BF_ads on rhodium (111); rev-vdW-DF2; d(B_ads–Rh_surf), shortest: 2.10 Å; length of the B–F bond in the adsorbed state: 1.32 Å